1. an O vacancy with added 2 F near the interface of amorphous SiO2 on amorphous InGaZnO4, 0.7 Å into the amorphous InGaZnO4 from interface 2: HSE06 hybrid DFT (remark: one site in one model; a lower structure may be missing; not checked against measurements) passivation reaction energy (negative if exothermic) exchanging atoms with F2 molecules (Fermi level at mid-gap of amorphous InGaZnO4) -5.02 eV, passivation reaction energy (negative if exothermic) from 2 HF, releasing H2 (Fermi level at mid-gap of amorphous InGaZnO4) 0.79 eV
2. near-interfacial V_O defect containing 2 added F atoms, a-HfO2 on a-InGaZnO4, a-InGaZnO4 side of interface 1, d = 6.3 Å: HISS (remark: one site in one model; a nearby site is lower; a lower state of another sort isn't counted; a lower structure may be missing; not checked against measurements) passivation reaction energy (negative if exothermic) exchanging atoms with F2 molecules (Fermi level at mid-gap of amorphous InGaZnO4) -5.37 eV, passivation reaction energy (negative if exothermic) from 2 HF, releasing H2 (Fermi level at mid-gap of amorphous InGaZnO4) 0.71 eV
3. a Si dangling bond (backed by three O) with added F near the interface of nitrided SiO2 on Si(001), 5.9 Å into the amorphous SiO2 from interface 1: r2SCAN meta-GGA (remark: one site in one model; the site was built around H, so may be tight; a lower structure may be missing; not checked against measurements) passivation reaction energy (negative if exothermic) exchanging atoms with F2 molecules (Fermi level at mid-gap of Si) -5.96 eV, passivation reaction energy (negative if exothermic) from HF, releasing 1/2 H2 (Fermi level at mid-gap of Si) -3.14 eV
4. Ge DB (back bonds: 2 Ge, 1 O) + F near the SiO2/Ge(001) interface, Ge side of interface 1, d = 0.6 Å: HISS (remark: one site in one model; the site was built around H, so may be tight; a lower structure may be missing; not checked against measurements) passivation reaction energy (negative if exothermic) exchanging atoms with F2 molecules (Fermi level at mid-gap of Ge) -4.21 eV, passivation reaction energy (negative if exothermic) from HF, releasing 1/2 H2 (Fermi level at mid-gap of Ge) -1.17 eV
5. an O vacancy with added 2 F near the interface of amorphous HfO2 on amorphous In2O3, 6.5 Å into the amorphous In2O3 from interface 1: r2SCAN meta-GGA (remark: one site in one model; a lower structure may be missing; not checked against measurements) passivation reaction energy (negative if exothermic) exchanging atoms with F2 molecules (Fermi level at mid-gap of amorphous In2O3) -6.17 eV, passivation reaction energy (negative if exothermic) from 2 HF, releasing H2 (Fermi level at mid-gap of amorphous In2O3) -0.54 eV
6. Si dangling bond (backed by three O) with added F near the interface of SiO2 on Si0.75Ge0.25(110) strained to Si, a-SiO2 side of interface 2, d = 4.3 Å: HISS (remark: one site in one model; the site was built around H, so may be tight; a lower structure may be missing; not checked against measurements) passivation reaction energy (negative if exothermic) exchanging atoms with F2 molecules (Fermi level at mid-gap of Si0.75Ge0.25) -6.22 eV, passivation reaction energy (negative if exothermic) from HF, releasing 1/2 H2 (Fermi level at mid-gap of Si0.75Ge0.25) -3.18 eV
7. Ga dangling bond (backed by three N) with added F near the interface of Al2O3 on Al0.25Ga0.75N(0001), 0.8 Å inside Al0.25Ga0.75N from interface 1, Al2O3/Al0.25Ga0.75N on the (0001) Ga face: r2SCAN meta-GGA (remark: one site in one model; the site was built around H, so may be tight; a lower structure may be missing; the passivant also bonds to other atoms; not checked against measurements) passivation reaction energy (negative if exothermic) exchanging atoms with F2 molecules (Fermi level at mid-gap of Al0.25Ga0.75N) -3.94 eV, passivation reaction energy (negative if exothermic) from HF, releasing 1/2 H2 (Fermi level at mid-gap of Al0.25Ga0.75N) -1.12 eV
8. an O vacancy with added F near the interface of amorphous HfO2 on amorphous InGaZn4O7, 0.6 Å into the amorphous InGaZn4O7 from interface 1: HSE06 hybrid DFT (remark: one site in one model; a nearby site is lower; a lower state of another sort isn't counted; includes a wider rearrangement of the stack; a lower structure may be missing; not checked against measurements) passivation reaction energy (negative if exothermic) exchanging atoms with F2 molecules (Fermi level at mid-gap of amorphous InGaZn4O7) -3.12 eV, passivation reaction energy (negative if exothermic) from HF, releasing 1/2 H2 (Fermi level at mid-gap of amorphous InGaZn4O7) -0.22 eV
9. O vacancy with added F near the amorphous Al2O3/amorphous InGaZnO4 interface, a-InGaZnO4 side of interface 1, d = 1.5 Å: HSE06 hybrid DFT (remark: one site in one model; a nearby site is lower; a lower state of another sort isn't counted; a lower structure may be missing; not checked against measurements) passivation reaction energy (negative if exothermic) exchanging atoms with F2 molecules (Fermi level at mid-gap of amorphous InGaZnO4) -3.49 eV, passivation reaction energy (negative if exothermic) from HF, releasing 1/2 H2 (Fermi level at mid-gap of amorphous InGaZnO4) -0.59 eV
10. O vacancy with added F near the amorphous HfO2/amorphous InGa3Zn2O8 interface, a-InGa3Zn2O8 side of interface 1, d = 6.3 Å: r2SCAN meta-GGA (remark: one site in one model; a nearby site is lower; a lower state of another sort isn't counted; a lower structure may be missing; includes a wider rearrangement of the stack; not checked against measurements) passivation reaction energy (negative if exothermic) exchanging atoms with F2 molecules (Fermi level at mid-gap of amorphous InGa3Zn2O8) -4.78 eV, passivation reaction energy (negative if exothermic) from HF, releasing 1/2 H2 (Fermi level at mid-gap of amorphous InGa3Zn2O8) -1.97 eV
11. an O vacancy with added 2 F near the interface of amorphous Al2O3 on bixbyite In2O3(001), 1.9 Å into the amorphous Al2O3 from interface 1: HSE06 hybrid DFT (remark: one site in one model; includes a wider rearrangement of the stack; a lower structure may be missing; not checked against measurements) passivation reaction energy (negative if exothermic) exchanging atoms with F2 molecules (Fermi level at mid-gap of bixbyite In2O3) -4.07 eV, passivation reaction energy (negative if exothermic) from 2 HF, releasing H2 (Fermi level at mid-gap of bixbyite In2O3) 1.74 eV
12. an O vacancy with added 2 F near the interface of amorphous Al2O3 on amorphous In3GaZn2O8, 6.7 Å into the amorphous In3GaZn2O8 from interface 2: HISS (remark: one site in one model; the defect moves or rebonds away from this site; a lower structure may be missing; not checked against measurements) passivation reaction energy (negative if exothermic) exchanging atoms with F2 molecules (Fermi level at mid-gap of amorphous In3GaZn2O8) -3.98 eV, passivation reaction energy (negative if exothermic) from 2 HF, releasing H2 (Fermi level at mid-gap of amorphous In3GaZn2O8) 2.10 eV
13. O vacancy with added F near the interface of Al2O3 on As-terminated In0.5Ga0.5As(001), 1.0 Å into the amorphous Al2O3 from interface 1, the upper As-terminated (001) face of In0.5Ga0.5As against Al2O3: HISS (remark: one site in one model; includes a wider rearrangement of the stack; not checked against measurements) passivation reaction energy (negative if exothermic) exchanging atoms with F2 molecules (Fermi level at mid-gap of In0.5Ga0.5As) -4.18 eV, passivation reaction energy (negative if exothermic) from HF, releasing 1/2 H2 (Fermi level at mid-gap of In0.5Ga0.5As) -1.14 eV
14. trivalent silicon center (three Si-Si back bonds) plus added fluorine near the (001) Si/Al2O3 boundary, 0.6 Å deep in Si, interface 2, bottom Si(001)/Al2O3 interface: HISS (remark: one site in one model; the site was built around H, so may be tight; a lower structure may be missing; not checked against measurements) passivation reaction energy (negative if exothermic) exchanging atoms with F2 molecules (Fermi level at mid-gap of Si) -5.22 eV, passivation reaction energy (negative if exothermic) from HF, releasing 1/2 H2 (Fermi level at mid-gap of Si) -2.18 eV
15. Si dangling bond (backed by two Ge and one O) with added F near the interface of HfO2/SiO2 on Si0.75Ge0.25(001) strained to Si, 0.4-Å depth in Si0.75Ge0.25 relative to interface 4, where the lower (001) face of Si0.75Ge0.25 meets SiO2: r2SCAN meta-GGA (remark: one site in one model; the site was built around H, so may be tight; a lower structure may be missing; not checked against measurements) passivation reaction energy (negative if exothermic) exchanging atoms with F2 molecules (Fermi level at mid-gap of Si0.75Ge0.25) -5.51 eV, passivation reaction energy (negative if exothermic) from HF, releasing 1/2 H2 (Fermi level at mid-gap of Si0.75Ge0.25) -2.69 eV
16. near-interface Si dangling bond (three Si–C back bonds) in SiO2/4H-SiC(11-20) after F addition, d = 0.8 Å into 4H-SiC from interface 2: HSE06 hybrid DFT (remark: one site in one model; the site was built around H, so may be tight; a lower structure may be missing; not checked against measurements) passivation reaction energy (negative if exothermic) exchanging atoms with F2 molecules (Fermi level at mid-gap of 4H-SiC) -4.95 eV, passivation reaction energy (negative if exothermic) from HF, releasing 1/2 H2 (Fermi level at mid-gap of 4H-SiC) -2.05 eV